At the DFT-PBEsol level, VFe2S4 (space group Pm) shows a DOS near EF (about ±0.4 eV) of 0.594 states/eV per atom.

According to vdW-DF-cx, a neutral platinum vacancy in orthorhombic Pt1 Si1 Y2 (space group Amm2) (24-atom supercell) has a DOS near EF (about ±0.4 eV) of 0.638 states/eV per atom.

According to MS0, Hf2Zr2N3 (space group Cm) has a DOS near EF (about ±0.4 eV) of 0.425 states/eV per atom.

At the r2SCAN+rVV10 level, orthorhombic Al6 Co1 Rh2 Ru3 (space group Cmmm) shows a DOS near EF (about ±0.4 eV) of 0.432 states/eV per atom.

According to DFT-PBEsol, silicon replacing platinum in L12 PtNi3 (space group Pm-3m) (sublattice concentration 1/8) has a DOS near EF (about ±0.4 eV) of 1.495 states/eV per atom, a spin polarization around the Fermi energy of -45.26 %, a net spin magnetic moment per cell of 15.66 μB and a highest spin magnetic moment among all atomic sites of 0.623 μB.

At the vdW-DF-cx level, Bi substituting for Mo (next to 6 S) in NbMo3S7Se (space group Pm) (1 in 6) shows a DOS near EF (about ±0.4 eV) of 0.220 states/eV per atom.

According to rVV10, chlorine replacing sulfur in trigonal Nb2 S1 Te7 W2 (space group P3m1) (sublattice concentration 1/4) has a DOS near EF (about ±0.4 eV) of 0.553 states/eV per atom.

According to SOGGA, a neutral Ti-on-V antisite in SrTiVO5 (space group C2/c) (32-atom cell) has a DOS near EF (about ±0.4 eV) of 0.311 states/eV per atom, a spin polarization around the Fermi energy of 62.47 %, a net spin magnetic moment per cell of 2.992 μB and a highest spin magnetic moment among all atomic sites of 0.708 μB.

At the AM05+SOC level, tetragonal Co3 Sc2 Zr1 (space group P4/mmm) shows a DOS near EF (about ±0.4 eV) of 0.699 states/eV per atom, a highest spin magnetic moment among all atomic sites of 0.584 μB and a largest absolute orbital contribution to an atom's magnetic moment of 0.034 μB.

According to DFT-r2SCAN, a neutral C-on-N antisite (next to 2 Hf and 4 Nb) in HfNb3C2N2 (space group Cm) (32-atom cell) has a DOS near EF (about ±0.4 eV) of 0.345 states/eV per atom.

At the DFT-r2SCAN level, a neutral zirconium vacancy (12-fold site) in cubic N1 Zr4 (space group Pm-3m) (40-atom supercell) shows a DOS near EF (about ±0.4 eV) of 0.799 states/eV per atom.

At the DFT-PBEsol level, Li substituting for Hf in rock-salt HfN (space group Fm-3m) (25% Li) shows a DOS near EF (about ±0.4 eV) of 0.119 states/eV per atom.